Computed values

- near-interfacial O_i defect in an a-SiO₂/a-InGaZnO₄ stack, 1.7 Å into the amorphous InGaZnO4 from interface 2, bonded to 1 O at charge +2, bonded to 1 Ga + 1 In + 1 Zn at charge -2: hybrid DFT (HSE06) (remark: one site in one model; this method missed its lab check) isotropic O-17 hyperfine coupling of the atom with the most spin (charge state +1) -43.3 MHz
- near-interfacial O_i defect in an a-Al₂O₃/a-InGa₃Zn₂O₈ stack, 6.4 Å into the amorphous InGa3Zn2O8 from interface 2, bonded to 1 O at charge +2, bonded to 1 Ga + 2 In + 1 Zn at charge -2: hybrid DFT (HSE06) (remark: one site in one model; the defect moves or rebonds away from this site; this method missed its lab check) isotropic O-17 hyperfine coupling of the atom with the most spin (charge state -1) -51.6 MHz